Simulation summary

According to optB88-vdW, Hg replacing Ga in Al3GaSb3As (R3m) (substituted fraction x = 1/4) has a calculated largest eigenvalue gap in the neighborhood of the Fermi level of 0.330 eV and a calculated energy separation between the highest filled and lowest empty states of 0.000 eV.
At the HSE06 level, a neutral Na vacancy in NaGeCl3 (R3c) (30-atom cell) shows a calculated largest eigenvalue gap in the neighborhood of the Fermi level of 3.639 eV and a calculated energy separation between the highest filled and lowest empty states of 0.000 eV.
At the HSE06 level, PbSi2C3 (P3m1) shows a calculated largest eigenvalue gap in the neighborhood of the Fermi level of 0.746 eV and a calculated energy separation between the highest filled and lowest empty states of 0.746 eV.
At the r2SCAN0 level, Sn replacing Bi in tristrontium dibismuthide (P-3m1) (substituted fraction x = 1/12) (remark: doubtful) shows a calculated largest eigenvalue gap in the neighborhood of the Fermi level of 0.946 eV and a calculated energy separation between the highest filled and lowest empty states of 0.946 eV.